Calculated properties

Calculations on hcp Zn (#194) with PBEsol yield a resistivity times mean free path, ρλ (in the basal plane) of 11.41 10⁻¹⁶ Ω m² and a resistivity times mean free path, ρλ (along c) of 7.029 10⁻¹⁶ Ω m².
With PBEsol, we obtain for AlB2-type TaB<sub>2</sub> (under an applied pressure of 8 GPa) a resistivity times mean free path, ρλ (in the basal plane) of 5.683 10⁻¹⁶ Ω m² and a resistivity times mean free path, ρλ (along c) of 5.337 10⁻¹⁶ Ω m².
With PBEsol, we obtain for hexagonal MgB<sub>2</sub> (uniaxially strained by -1.6% along [0001]) a resistivity times mean free path, ρλ (in the basal plane) of 8.546 10⁻¹⁶ Ω m², a resistivity times mean free path, ρλ (along c) of 9.665 10⁻¹⁶ Ω m², an energy relative to the unstrained cell of 2.084 meV/atom and a uniaxial stress, positive in tension of -4.650 GPa.
Calculations on B2 RhAl (under uniaxial strain of -1.5% in the [111] direction, other dimensions fixed) with LDA yield a resistivity times mean free path, ρλ (in the basal plane) of 16.69 10⁻¹⁶ Ω m², a resistivity times mean free path, ρλ (along c) of 16.98 10⁻¹⁶ Ω m², an energy relative to the unstrained cell of 3.931 meV/atom and a uniaxial stress, positive in tension of -6.300 GPa.
With r2SCAN, we obtain for NiAs-type ScTe (P63/mmc) (+2.4% uniaxial strain along [0001], other dimensions held) a resistivity times mean free path, ρλ (in the basal plane) of 26.69 10⁻¹⁶ Ω m², a resistivity times mean free path, ρλ (along c) of 12.94 10⁻¹⁶ Ω m², an energy relative to the unstrained cell of 4.849 meV/atom and a uniaxial stress, positive in tension of 2.482 GPa.
With PBEsol, we obtain for platinum silicide (Pt<sub>2</sub>Si) (#139) ((001) in-plane biaxial strain of -1%) a resistivity times mean free path, ρλ (in the basal plane) of 16.89 10⁻¹⁶ Ω m², a resistivity times mean free path, ρλ (along c) of 6.291 10⁻¹⁶ Ω m², an energy relative to the unstrained cell of 3.512 meV/atom and a mean in-plane stress, positive in tension of -3.710 GPa.
With PBEsol, we obtain for In (I4/mmm) (+1.5% biaxial strain in the (001) plane, other dimensions held) a resistivity times mean free path, ρλ (in the basal plane) of 6.992 10⁻¹⁶ Ω m², a resistivity times mean free path, ρλ (along c) of 7.621 10⁻¹⁶ Ω m², an energy relative to the unstrained cell of 3.059 meV/atom and a mean in-plane stress, positive in tension of 1.315 GPa.
With r2SCAN, we obtain for hcp Y a resistivity times mean free path, ρλ (in the basal plane) of 16.36 10⁻¹⁶ Ω m² and a resistivity times mean free path, ρλ (along c) of 6.381 10⁻¹⁶ Ω m².
With r2SCAN, we obtain for body-centered cubic Ta ((001) in-plane biaxial strain of +1.5%) a resistivity times mean free path, ρλ (in the basal plane) of 4.531 10⁻¹⁶ Ω m², a resistivity times mean free path, ρλ (along c) of 4.152 10⁻¹⁶ Ω m², an energy relative to the unstrained cell of 5.333 meV/atom and a mean in-plane stress, positive in tension of 3.308 GPa.
Calculations on Cu ((001) in-plane biaxial strain of -2.25%) with PBEsol yield a resistivity times mean free path, ρλ (in the basal plane) of 6.488 10⁻¹⁶ Ω m², a resistivity times mean free path, ρλ (along c) of 6.316 10⁻¹⁶ Ω m² and a mean in-plane stress, positive in tension of -4.727 GPa.
Calculations on Ag ((001) in-plane biaxial strain of -1.5%) with LDA yield a resistivity times mean free path, ρλ (in the basal plane) of 8.232 10⁻¹⁶ Ω m², a resistivity times mean free path, ρλ (along c) of 8.154 10⁻¹⁶ Ω m², an energy relative to the unstrained cell of 2.147 meV/atom and a mean in-plane stress, positive in tension of -1.554 GPa.
Calculations on magnesium nickel nitride (Mg<sub>2</sub>Ni<sub>3</sub>N) (#166) with PBEsol yield a resistivity times mean free path, ρλ (in the basal plane) of 15.94 10⁻¹⁶ Ω m², a resistivity times mean free path, ρλ (along c) of 8.630 10⁻¹⁶ Ω m², a Poisson's ratio (Hill average) of 0.326, a longitudinal speed of sound in a polycrystal of 6.138 km/s, a transverse speed of sound in a polycrystal of 3.116 km/s and an elastic Debye temperature of 462.2 K.
Calculations on Pt ((001) in-plane biaxial strain of +1.2%) with LDA yield a resistivity times mean free path, ρλ (in the basal plane) of 3.490 10⁻¹⁶ Ω m², a resistivity times mean free path, ρλ (along c) of 3.367 10⁻¹⁶ Ω m², an energy relative to the unstrained cell of 3.512 meV/atom and a mean in-plane stress, positive in tension of 3.035 GPa.
Calculations on hafnium tantalum carbide (Hf<sub>2</sub>TaC<sub>3</sub>) (#164) with r2SCAN yield a resistivity times mean free path, ρλ (in the basal plane) of 13.38 10⁻¹⁶ Ω m², a resistivity times mean free path, ρλ (along c) of 15.54 10⁻¹⁶ Ω m², a Poisson's ratio (Hill average) of 0.190, a longitudinal speed of sound in a polycrystal of 6.524 km/s, a transverse speed of sound in a polycrystal of 4.036 km/s and an elastic Debye temperature of 579.2 K.
With PBEsol, we obtain for L12 ScPt<sub>3</sub> (#221) (uniaxially strained by +4.5% along [001]) a resistivity times mean free path, ρλ (in the basal plane) of 10.13 10⁻¹⁶ Ω m², a resistivity times mean free path, ρλ (along c) of 10.79 10⁻¹⁶ Ω m², an energy relative to the unstrained cell of 20.45 meV/atom and a uniaxial stress, positive in tension of 9.518 GPa.
Calculations on TaNbCN (#156) with PBEsol yield a resistivity times mean free path, ρλ (in the basal plane) of 13.06 10⁻¹⁶ Ω m² and a resistivity times mean free path, ρλ (along c) of 8.448 10⁻¹⁶ Ω m².
Calculations on omega-Ti with optB88-vdW yield a resistivity times mean free path, ρλ (in the basal plane) of 13.21 10⁻¹⁶ Ω m² and a resistivity times mean free path, ρλ (along c) of 14.62 10⁻¹⁶ Ω m².
With LDA (VWN), we obtain for ε-TiH2 (I4/mmm) a resistivity times mean free path, ρλ (in the basal plane) of 15.62 10⁻¹⁶ Ω m² and a resistivity times mean free path, ρλ (along c) of 13.47 10⁻¹⁶ Ω m².
Calculations on rock-salt TaC (Fm-3m) (+1.6% biaxial strain in the (001) plane, other dimensions held) with LDA yield a resistivity times mean free path, ρλ (in the basal plane) of 7.028 10⁻¹⁶ Ω m², a resistivity times mean free path, ρλ (along c) of 7.026 10⁻¹⁶ Ω m², an energy relative to the unstrained cell of 15.00 meV/atom and a mean in-plane stress, positive in tension of 13.48 GPa.
With r2SCAN, we obtain for intermetallic YGa<sub>2</sub> (#191) a resistivity times mean free path, ρλ (in the basal plane) of 14.19 10⁻¹⁶ Ω m² and a resistivity times mean free path, ρλ (along c) of 18.15 10⁻¹⁶ Ω m².
With PBEsol, we obtain for HfTiCN (#123) (same cell size and shape as HfZrCN) a resistivity times mean free path, ρλ (in the basal plane) of 11.60 10⁻¹⁶ Ω m² and a resistivity times mean free path, ρλ (along c) of 10.04 10⁻¹⁶ Ω m².
With PBEsol, we obtain for strontium magnesium silicide (SrMgSi) (#187) (same cell size and shape as SrAlSi) a resistivity times mean free path, ρλ (in the basal plane) of 31.24 10⁻¹⁶ Ω m² and a resistivity times mean free path, ρλ (along c) of 54.83 10⁻¹⁶ Ω m².
With r2SCAN, we obtain for intermetallic NiCuAl<sub>3</sub> (#156) a resistivity times mean free path, ρλ (in the basal plane) of 13.53 10⁻¹⁶ Ω m², a resistivity times mean free path, ρλ (along c) of 18.39 10⁻¹⁶ Ω m², a Poisson's ratio (Hill average) of 0.215, a longitudinal speed of sound in a polycrystal of 7.292 km/s, a transverse speed of sound in a polycrystal of 4.394 km/s and an elastic Debye temperature of 600.4 K.
With r2SCAN, we obtain for yttrium carbide (Y<sub>2</sub>C) (#166) ((0001)-plane biaxial strain: -3%, cell clamped out of plane) a resistivity times mean free path, ρλ (in the basal plane) of 15.25 10⁻¹⁶ Ω m², a resistivity times mean free path, ρλ (along c) of 35.98 10⁻¹⁶ Ω m², an energy relative to the unstrained cell of 26.83 meV/atom and a mean in-plane stress, positive in tension of -6.630 GPa.
Calculations on PtCu3 (Pm-3m) (+1.5% biaxial strain in the (111) plane, other dimensions held) with PBEsol yield a resistivity times mean free path, ρλ (in the basal plane) of 9.390 10⁻¹⁶ Ω m², a resistivity times mean free path, ρλ (along c) of 8.041 10⁻¹⁶ Ω m² and a mean in-plane stress, positive in tension of 6.180 GPa.
Calculations on MoVC2 (P-3m1) with r2SCAN yield a resistivity times mean free path, ρλ (in the basal plane) of 7.408 10⁻¹⁶ Ω m² and a resistivity times mean free path, ρλ (along c) of 7.589 10⁻¹⁶ Ω m².
Calculations on delta′-NbN (#194) (under an applied pressure of 8 GPa) with PBEsol yield a resistivity times mean free path, ρλ (in the basal plane) of 23.56 10⁻¹⁶ Ω m² and a resistivity times mean free path, ρλ (along c) of 15.78 10⁻¹⁶ Ω m².
With PBEsol, we obtain for TaZr<sub>2</sub>C<sub>2</sub>N (#156) a resistivity times mean free path, ρλ (in the basal plane) of 10.59 10⁻¹⁶ Ω m², a resistivity times mean free path, ρλ (along c) of 13.36 10⁻¹⁶ Ω m², a Poisson's ratio (Hill average) of 0.227, a longitudinal speed of sound in a polycrystal of 7.421 km/s, a transverse speed of sound in a polycrystal of 4.412 km/s and an elastic Debye temperature of 637.9 K.
With PBEsol, we obtain for tantalum titanium carbide (TaTiC<sub>2</sub>) (#187) a resistivity times mean free path, ρλ (in the basal plane) of 20.48 10⁻¹⁶ Ω m² and a resistivity times mean free path, ρλ (along c) of 7.480 10⁻¹⁶ Ω m².
Calculations on Ir ((001)-plane biaxial strain: +3%, cell clamped out of plane) with PBE yield a resistivity times mean free path, ρλ (in the basal plane) of 3.763 10⁻¹⁶ Ω m², a resistivity times mean free path, ρλ (along c) of 4.023 10⁻¹⁶ Ω m², an energy relative to the unstrained cell of 59.30 meV/atom and a mean in-plane stress, positive in tension of 19.36 GPa.
Calculations on intermetallic TiTaNb<sub>2</sub> (#99) with PBEsol yield a resistivity times mean free path, ρλ (in the basal plane) of 4.535 10⁻¹⁶ Ω m² and a resistivity times mean free path, ρλ (along c) of 5.417 10⁻¹⁶ Ω m².
Calculations on γ-CuTi-type ZrAg (under an applied pressure of 12 GPa) with PBEsol yield a resistivity times mean free path, ρλ (in the basal plane) of 10.83 10⁻¹⁶ Ω m² and a resistivity times mean free path, ρλ (along c) of 14.39 10⁻¹⁶ Ω m².